First-principles data

Calculations on Al2ZnAs2Te [Cmc2_1] (carriers: holes) with HSE yield a hole effective mass along the lightest direction (HSE06, no SOC) of 0.36 mₑ, a hole mass mh (max. over directions, HSE06 w/o SOC) of 1.11 mₑ, an assured hole density-of-states effective mass (HSE06, without SOC) of 0.75 mₑ, a valence band complexity factor Nv*K* from HSE06 without spin-orbit coupling of 1.4, an assured hole Fermi surface complexity factor (HSE06, without SOC) of 1.4 and a minimum vertical separation between the two highest valence bands near the VBM (HSE06 without SOC) of 0.01 eV.